Simulation summary

Nb₃Mg₅La₇BaO₂₄ (space group #1) by hybrid DFT (HSE06) (remark: without LO-TO splitting) → ω_max(Γ) 788 cm^-1
YTa7O19 (space group P-6c2) by DFT (r2SCAN) (remark: without LO-TO splitting) → ω_max(Γ) 991 cm^-1
Hf₃Pb₄TeO₁₃ (space group #160) by hybrid DFT (HSE06) (remark: without LO-TO splitting) → ω_max(Γ) 819 cm^-1
CrDy₃O₆ (space group #148) by DFT (r2SCAN) (remark: without LO-TO splitting) → ω_max(Γ) 637 cm^-1
Ga₄CaO₇ (space group #15) by DFT (r2SCAN) (remark: without LO-TO splitting) → ω_max(Γ) 805 cm^-1
Zr₈MgPb₇O₂₄ (space group #1) by B3LYP (remark: without LO-TO splitting) → ω_max(Γ) 785 cm^-1
BiYO₃ (space group #161) by hybrid DFT (HSE06) (remark: without LO-TO splitting) → ω_max(Γ) 631 cm^-1
pseudowollastonite-type strontium germanate (space group #15) by DFT (r2SCAN) (remark: without LO-TO splitting) → ω_max(Γ) 895 cm^-1